DFT results

formula & symmetry & system & method & result \\
\hline
monoclinic Nb$_{3}$Ru$_{5}$Ti$_{2}$ & C2/m, monoclinic & - & r²SCAN & length of lattice vector a 13.68 Å; unit-cell edge length b 4.350 Å; c lattice constant 5.376 Å; volumetric mass density 9.604 g/cc; mean distance to the closest neighbouring atom 2.644 Å; lattice angle β of the conventional cell 108.0 ° \\
Ag17Cu3 & P1 & Li substituting for Ag (site 13 of 17), 1 in 34 & r²SCAN & length of lattice vector a 6.387 Å; unit-cell edge length b 7.519 Å; c lattice constant 7.550 Å; mean distance between the dopant and its 12 nearest neighbours 2.837 Å; relative variation of the volume per atom -0.536 % \\
rhombohedral Al$_{2}$Hf$_{3}$O$_{12}$Sr$_{3}$ & R3, rhombohedral & - & r²SCAN & length of lattice vector a 9.169 Å; c lattice constant 10.86 Å \\
tetragonal As$_{4}$In$_{5}$N & I-4, tetragonal & lead substituting for indium (next to 4 As), substitution level 1/20 & r²SCAN & length of lattice vector a 9.301 Å; c lattice constant 5.904 Å; mean distance between the dopant and its 4 nearest neighbours 2.742 Å; relative variation of the volume per atom 0.945 % \\